Calculated properties

Compound  Space group  System  Theory  Remark  Result
Ag2IrCu21  No. 10  -  r2SCAN  -  energy of formation 0.1 eV/atom
Hg4Se3S  No. 8  -  LDA  doubtful: it includes the strain energy of another functional's geometry  energy of mixing from HgSe and HgS in the P63mc structure 4.329 meV/atom
Ti5Pt5Ge3Si2  Cm  Pb substituting for Si (site 2 of 2), 1 in 6  r2SCAN  -  lattice constant a 7.279 Å; lattice constant b 4.202 Å; lattice constant c 17.34 Å; mean distance from the doped site to its 4 nearest neighbours 2.717 Å; change in volume per atom 1.456 %
Ni2Ge3O8  No. 12  -  CHGNet 0.3.0 (machine-learned potential)  -  volume 11 Å³/atom
Nb9Te4Se2  No. 12  -  rev-vdW-DF2  -  energy of formation -0.4 eV/atom
BeZnHg3Te5  No. 1  -  SevenNet-l3i5 (machine-learned potential)  -  shear modulus (Hill average) 15.16 GPa; Young's modulus (Hill average) 40.40 GPa; highest zone-centre vibration of the computed cell 345.9 cm⁻¹; energy of mixing from BeZn4Te5 and BeHg4Te5 in the I-4 structure 3.381 meV/atom; Poisson's ratio (Hill average) 0.333; longitudinal speed of sound in a polycrystal 2.985 km/s
Nb3Au  No. 223  Sb on the Nb site (Sb(Nb)), x_Sb = 2.08%  TM  -  density of states within about 0.4 eV of the Fermi level 1.098 states/eV per atom
MgCd2Hg2Te5  Imm2  (010) surface, 9.2 Å film  HSE06  -  mean distance to the nearest neighbour 2.776 Å; distance between the film's outermost nuclei 7.469 Å; shortest distance between two atoms 2.739 Å
In4AlN2As3  No. 8  -  PBEsol  -  density of states within about 0.4 eV of the Fermi level 0.132 states/eV per atom
Mg2PdO4  No. 74  neutral vacant O site (Va(O)) (next to 3 Mg and 1 Pd), 56-atom supercell  HSE06  -  calculated gap between filled and empty levels 1.064 eV
high-pressure clinoenstatite (MgSiO3)  C2/c  B substituting for Si, 1 in 8  PBEsol  -  substitution energy 3.7 eV
Cu2HgIn2S5  No. 1  Zn on the In site (Zn(In)) (site 1 of 2), 1 out of 8  PET-MAD-S 1.6 (machine-learned potential)  -  substitution energy -0.1 eV
CuLi4  No. 87  -  PBEsol  -  density of states within about 0.4 eV of the Fermi level 0.387 states/eV per atom
Y4InGa3Al8  No. 139  -  LDA  doubtful: it includes the strain energy of another functional's geometry  energy of formation -0.5 eV/atom
In3GaP2Sb2  No. 156  Sn on the In site (Sn(In)) (next to 3 P and 1 Sb), x_Sn = 16.7%  r2SCAN  -  lattice constant a 4.371 Å; lattice constant c 14.06 Å; mean distance from the doped site to its 4 nearest neighbours 2.667 Å; change in volume per atom 1.111 %
(001) Co2Pt surface  No. 141  thickness t = 21.9 Å  PBEsol  -  density of states within about 0.2 eV of the Fermi level 1.201 states/eV per atom; spin polarisation near the Fermi level -66.27 %; largest spin moment on one atom 1.968 μB
double perovskite Ca2CoWO6  -  neutral vacant Co site (Va(Co)), 40-atom supercell  PBE0-1/3  doubtful: the run may have ended in a false, metastable or unconverged electronic or spin state  calculated widest gap near the Fermi level 1.816 eV; calculated gap between filled and empty levels 0.000 eV; largest spin moment on one atom 3.247 μB
IrAlF6  R-3  -  HSE06  -  calculated band gap 4.5 eV
PbMn2Br6  No. 12  -  r2SCAN+rVV10  -  mean electron mass 1.71 m_e
(010) ScTiGe4 surface  No. 38  thickness t = 3.7 Å  r2SCAN  -  mean distance to the nearest neighbour 2.523 Å; distance between the film's outermost nuclei 5.334 Å; shortest distance between two atoms 2.435 Å
(110) Nb2VMo surface  No. 225  thickness t = 11.2 Å  HSE06  -  work function 4.7 eV
(11-20) K4MgCdSn2 surface  No. 187  thickness t = 10.4 Å  PET-MAD-S 1.6 (machine-learned potential)  -  surface energy 0.3 J/m2
(100) Cd2SeTe surface  No. 129  thickness t = 6.2 Å  r2SCAN  -  work function 4.9 eV
MnAs2F12  -  two-dimensional structure  HISS  -  ionization energy 10.9 eV
Li2CaThTe4  No. 10  neutral vacant Li site (Va(Li)) (site 2 of 2), 32-site supercell, all Δμ = 0 relative to the elemental phases  r2SCAN+SOC  doubtful: it includes the strain energy of another functional's geometry  defect formation energy 2.7 eV
(010) Ga2AlAsSe3 surface  No. 8  thickness t = 7.7 Å  r2SCAN+D3(BJ)-ATM  doubtful: the cells may differ in a second way, such as a distortion that only some of them made, so their differences needn't come from the stated change  electron affinity 4.0 eV
Y2Pt4NiGa3  No. 21  Si on the Ga site (Si(Ga)) (8-fold site), 1 out of 9  r2SCAN  -  substitution energy -0.1 eV
(010) NbFeP surface  No. 62  thickness t = 7.1 Å  LDA  doubtful: it includes the strain energy of another functional's geometry  surface energy 3.4 J/m2
LiLaRhSi2  F222  -  PBEsol  doubtful: it relaxed to a cell whose proportions differ from the given one's by over 8%  volume 17 Å³/atom
Ba3La6Co2Cu  No. 162  -  AM05  doubtful: it includes the strain energy of another functional's geometry  energy of formation 0.0 eV/atom
rubidium hexafluoroscandate  No. 225  -  MS0  -  volume 20 Å³/atom
Mg4Ag2Cu  R-3m  Ca substituting for Mg (11-fold site), 1 in 16  MS1  doubtful: it includes the strain energy of another functional's geometry  substitution energy 0.2 eV